DFT results

Sr2BiNiO6 in I4/m, #87 | r2SCAN+U | effective density of valence states at 300 K 1.4e+19 per cm³ | distance to the next valence band of its spin 0.55 eV | distance to the valence top of the other spin 0.64 eV
K2IrH2F8 in P21/c, #14 | DFT-r2SCAN | effective density of valence states at 300 K 9.8e+20 per cm³ | distance to the next valence band of its spin 0.00 eV | distance to the valence top of the other spin 0.26 eV
ErCrO4 in I4122, #98 | r2SCAN+U | effective density of valence states at 300 K 5.2e+20 per cm³ | distance to the next valence band of its spin 0.00 eV | distance to the valence top of the other spin 2.08 eV
Bi4(BO3)4(O2) in P-1 | DFT-r2SCAN | effective density of valence states at 300 K 8.2e+19 per cm³ | distance to the next valence band of its spin 0.03 eV | distance to the valence top of the other spin 0.03 eV
Li2CdUS4 in P2/m | DFT-r2SCAN | effective density of valence states at 300 K 1.4e+20 per cm³ | distance to the next valence band of its spin 0.47 eV | distance to the valence top of the other spin 1.34 eV
Na2CuMnBr6 in P1 | r2SCAN+U+rVV10 | effective density of valence states at 300 K 2.3e+20 per cm³ | distance to the next valence band of its spin 0.01 eV | distance to the valence top of the other spin 0.16 eV
MgMnF5 in P-1, #2 | r2SCAN+U | effective density of valence states at 300 K 3.4e+20 per cm³ | distance to the next valence band of its spin 1.11 eV | distance to the valence top of the other spin 0.09 eV
KYbP2O7 in P21/c, #14 | DFT-r2SCAN | effective density of valence states at 300 K 3.5e+20 per cm³ | distance to the next valence band of its spin 0.00 eV | distance to the valence top of the other spin 0.45 eV
SrAg2MnV2O8 in C2/c, #15 | r2SCAN+U | effective density of valence states at 300 K 1.7e+20 per cm³ | distance to the next valence band of its spin 0.00 eV | distance to the valence top of the other spin 0.64 eV
Tl2Sc2PaS6 in C2/m, #12 | r2SCAN+rVV10 | effective density of valence states at 300 K 7.6e+20 per cm³ | distance to the next valence band of its spin 1.59 eV | distance to the valence top of the other spin 1.54 eV
K3Np2PuTe6 in C2/m, #12 | r2SCAN+rVV10 | effective density of valence states at 300 K 6.4e+19 per cm³ | distance to the next valence band of its spin 0.01 eV | distance to the valence top of the other spin 0.85 eV
KMoH2Br8 in P-1, #2 | r2SCAN+U+rVV10 | effective density of valence states at 300 K 5.1e+19 per cm³ | distance to the next valence band of its spin 0.00 eV | distance to the valence top of the other spin 0.12 eV
NpAmO5 in C2/c, #15 | DFT-r2SCAN | effective density of valence states at 300 K 4.5e+19 per cm³ | distance to the next valence band of its spin 0.26 eV | distance to the valence top of the other spin 0.30 eV
CaCu3Ga2Ru2O12 in C2/m, #12 | DFT-r2SCAN | effective density of valence states at 300 K 3.2e+19 per cm³ | distance to the next valence band of its spin 0.03 eV | distance to the valence top of the other spin 0.29 eV
Mn2NbV3O12 in Pm | r2SCAN+U | effective density of valence states at 300 K 3.8e+19 per cm³ | distance to the next valence band of its spin 0.04 eV | distance to the valence top of the other spin 1.74 eV
ZnCrSF5 in P1 | r2SCAN+U | effective density of valence states at 300 K 8.1e+20 per cm³ | distance to the next valence band of its spin 0.71 eV | distance to the valence top of the other spin 0.00 eV